Ag<sub>2</sub>Au<sub>5</sub> (010) [C2/c, monoclinic] | r2SCAN meta-GGA | surface energy 0.91 J/m2
HfTi<sub>2</sub>N<sub>4</sub> (001) [Cmcm, orthorhombic] | DFT (PBEsol) | surface energy 1.69 J/m2
WFeB (101) [Pnma, orthorhombic] | r2SCAN meta-GGA | surface energy 3.24 J/m2
Ba<sub>4</sub>CdSn<sub>11</sub>O<sub>16</sub> (10-1) [Pm, monoclinic] | r2SCAN meta-GGA | surface energy 0.37 J/m2
Ti9O2N4 [P-3c1], (11-21) surface | r2SCAN meta-GGA | surface energy 2.47 J/m2
wurtz-stannite Ag<sub>2</sub>HgGeS<sub>4</sub> (120) | r2SCAN meta-GGA | surface energy 0.20 J/m2
CaLa<sub>2</sub>S<sub>4</sub> (211) [I-42d, tetragonal] | r2SCAN+rVV10 | surface energy 0.91 J/m2
USn2 [Cmmm], (010) surface | r2SCAN meta-GGA | surface energy 0.92 J/m2